First-principles data

According to PBEsol, a neutral tin self-interstitial in Pb₆CdSnS₈ [P2/m] (supercell size: 32 atoms, reference: pure elements) has an E_form of 2.14 eV.
According to HSE06+D3(BJ), a neutral nitrogen vacancy in C₃N [Cmmm] (32-site supercell, μ_C at the C-rich limit) (remark: doubtful: it includes the strain energy of another functional's geometry) has an E_form of 4.84 eV.
According to PET-OMAD-S+D3(BJ) (machine-learned potential), neutral boron on the phosphorus site (next to 2 B) in Ga₃BNP₃ [Amm2] (supercell size: 32 atoms, reference: pure elements) has an E_form of 2.74 eV.
At the HSE06 level, neutral nitrogen in an interstitial position in TiNb₃C₃ [R3m] (supercell size: 28 atoms, reference: pure elements) (remark: doubtful: it includes the strain energy of another functional's geometry) shows an E_form of -2.96 eV.
At the PBEsol level, a neutral Se vacancy in GeSeTe [C2] (36-atom cell, from the pure elements) shows an E_form of 1.08 eV.
At the TM level, neutral tungsten on the rhodium site (next to 4 Co, 4 Rh and 4 Ti) in TiWRh₃Co₃ [P4̄m2] (supercell size: 32 atoms, reference: pure elements) (remark: doubtful: it includes the strain energy of another functional's geometry) shows an E_form of 1.75 eV.
At the HSE06 level, a neutral chromium vacancy in Mo₅Cr₄ [I4/mmm] (27-site supercell, μ_Cr at the Cr-rich limit) (remark: doubtful: it includes the strain energy of another functional's geometry) shows an E_form of 2.61 eV.
According to SevenNet-l3i5 (machine-learned potential), a neutral Ir vacancy (site 2 of 3) in V2Ru3Ir3 [Pm] (32-atom cell, from the pure elements) has an E_form of 2.57 eV.